First-principles data

DFT-HSE06 run on ScHfRhCo (110) in F-43m, 4.5-Å-thick slab finished: E_vac − E_F = 3.81 eV
DFT (LDA) run on Sc3Pt2, slab cut parallel to the (10-10) plane, ~12 Å thick, outermost Pt replaced by Ni finished: E_vac − E_F = 3.78 eV